crystal & space group & method & result \\
\hline
C10H10Cu3N4O12 & P21/c, No. 14 & r2SCAN+rVV10 shifted to the HSE06 gap & refractive index at 589 nm (at 8° from c) 1.55; refractive index at 589 nm (along b) 1.94; refractive index at 589 nm (nearly perpendicular to the bc plane) 1.98 \\
BaAu6Al & R-3m, No. 166 & r2SCAN & bulk modulus 87 GPa \\
Pd2PtAu & R-3m, No. 166 & r2SCAN & states at the Fermi level per eV per atom of its element (Pd 4d) 1.25; states at the Fermi level per eV per atom of its element (Pt 5d) 1.48; states at the Fermi level per eV per atom of its element (Au 5d) 0.18 \\
Sc6Rh5Zn & Immm, No. 71 & r2SCAN & unscreened plasma energy of free electrons 3.91 eV; least unscreened plasma energy over polarisations 3.53 eV; lowest plasmon 11.70 eV; plasmonic quality −ε1/ε2 at 633 nm 0.53; sunlight absorbed by an opaque piece 40 %; daylight through a 10 nm film 48 % \\
TiNiSi-type TbPdAl & - & r2SCAN & plasma frequency 3.47 eV; rms Fermi velocity 4.55 ×10⁵ m/s; resistivity times mean free path 20.3 ×10⁻¹⁶ Ω m²; lowest plasma frequency 2.78 eV; highest plasma frequency 3.97 eV; resistivity times mean free path along best axis 16.8 ×10⁻¹⁶ Ω m² \\
MnFe14Ge & Cmmm, No. 65 & r2SCAN & net moment 2.46 μB/atom \\
Na2TcH9 & P-62m & r2SCAN shifted to the HSE06 gap & refractive index at long wavelengths 1.83; electronic permittivity 3.35; refractive index at 589 nm 1.87; birefringence at long wavelengths 0.002; birefringence at 589 nm 0.001; Abbe number 33 \\
CoNiRh14 & Amm2 & r2SCAN & mean Bader basin volume (Co) 10.3 Å³; mean Bader basin volume (Ni) 10.7 Å³; mean Bader basin volume (Rh) 13.9 Å³ \\